Computed values

r²SCAN run on O vacancy in the vicinity of the a-SiO₂/a-ZrO₂ interface, distance to interface 2 = 1.4 Å, in a-SiO₂, nearest neighbors 2 × Si, 1 × Zr (remark: one site in one model; one charge is only metastable; not converged with the cell's size; the same calculation in HSE06 missed its lab check) finished: 0/-1 CTL referenced to the VBM of amorphous ZrO₂ = 4.32 eV